{"formula": "Ba2MnUO6", "sg": "Fm-3m", "xc": "r²SCAN+U", "distance between the nearest uranium and oxygen atoms [Å]": 2.09, "distance between the nearest manganese and oxygen atoms [Å]": 2.16, "distance between the nearest barium and oxygen atoms [Å]": 3.00}
{"formula": "CaMg2Ga2N4", "sg": "Cm", "xc": "r2SCAN", "distance between the nearest gallium and nitrogen atoms [Å]": 1.91, "distance between the nearest magnesium and nitrogen atoms [Å]": 2.01, "distance between the nearest calcium and nitrogen atoms [Å]": 2.58}
{"formula": "Ba2IrNbO6", "sg": "Fm-3m", "xc": "r2SCAN", "distance between the nearest niobium and oxygen atoms [Å]": 1.99, "distance between the nearest iridium and oxygen atoms [Å]": 2.06, "distance between the nearest barium and oxygen atoms [Å]": 2.87}
{"formula": "Na2BaMn(PO4)2", "sg": "P-3m1", "xc": "r²SCAN+U", "distance between the nearest phosphorus and oxygen atoms [Å]": 1.53, "distance between the nearest manganese and oxygen atoms [Å]": 2.15, "distance between the nearest sodium and oxygen atoms [Å]": 2.34, "distance between the nearest barium and oxygen atoms [Å]": 2.76}
{"formula": "GeSe", "sg": "R-3m", "xc": "r²SCAN+rVV10", "distance between the nearest germanium and selenium atoms [Å]": 2.55}
{"formula": "NdPdAs", "sg": "P6_3/mmc", "xc": "r2SCAN", "distance between the nearest palladium and arsenic atoms [Å]": 2.51, "distance between the nearest neodymium and palladium atoms [Å]": 3.19}
{"formula": "BeAlSiO4(OH)", "sg": "P21/c", "xc": "r2SCAN", "distance between the nearest hydrogen and oxygen atoms [Å]": 0.97, "distance between the nearest beryllium and oxygen atoms [Å]": 1.61, "distance between the nearest silicon and oxygen atoms [Å]": 1.63, "distance between the nearest aluminum and oxygen atoms [Å]": 1.85}
{"formula": "CrP2Se6", "sg": "R3", "xc": "r²SCAN+rVV10", "dNN(P–P) [Å]": 2.19, "distance between the nearest phosphorus and selenium atoms [Å]": 2.20, "distance between the nearest chromium and selenium atoms [Å]": 2.52}
{"formula": "HfSnF6", "sg": "Fm-3m", "xc": "r2SCAN", "distance between the nearest hafnium and fluorine atoms [Å]": 2.00, "distance between the nearest tin and fluorine atoms [Å]": 2.40}
{"formula": "Co2(OH)3Br", "sg": "C2/m", "xc": "r²SCAN+U", "distance between the nearest oxygen and hydrogen atoms [Å]": 0.97, "distance between the nearest cobalt and oxygen atoms [Å]": 2.06, "distance between the nearest hydrogen and bromine atoms [Å]": 2.34}
{"formula": "MgFeTi4O10", "sg": "Amm2", "xc": "r²SCAN+U", "distance between the nearest titanium and oxygen atoms [Å]": 1.81, "distance between the nearest magnesium and oxygen atoms [Å]": 2.00, "distance between the nearest iron and oxygen atoms [Å]": 2.01}
{"formula": "BaFeIrO6", "sg": "P312", "xc": "r²SCAN+U", "distance between the nearest iridium and oxygen atoms [Å]": 1.90, "distance between the nearest iron and oxygen atoms [Å]": 1.99, "distance between the nearest barium and oxygen atoms [Å]": 2.70}
{"formula": "ScVO4", "sg": "Cmcm", "xc": "r2SCAN", "distance between the nearest vanadium and oxygen atoms [Å]": 1.66, "distance between the nearest scandium and oxygen atoms [Å]": 2.08}
{"formula": "CaMg30VO32", "sg": "P4/mmm", "xc": "r²SCAN+U", "distance between the nearest magnesium and oxygen atoms [Å]": 2.01, "distance between the nearest vanadium and oxygen atoms [Å]": 2.14, "distance between the nearest calcium and oxygen atoms [Å]": 2.22}
{"formula": "orthorhombic NaBF4", "xc": "r2SCAN", "distance between the nearest boron and fluorine atoms [Å]": 1.40, "distance between the nearest sodium and fluorine atoms [Å]": 2.28}
{"formula": "PbZrO3", "sg": "P4mm", "xc": "r2SCAN", "distance between the nearest zirconium and oxygen atoms [Å]": 1.97, "distance between the nearest lead and oxygen atoms [Å]": 2.55}